Computed values

Compound & Space group & Theory & Average DOS within approximately ±0.4 eV of the Fermi level [states/eV per atom] \\
\hline
As5Cu3NiSb3 & Pm & DFT-r2SCAN & 0.423 \\
Ge4WZr & P2 & DFT-PBE & 0.351 \\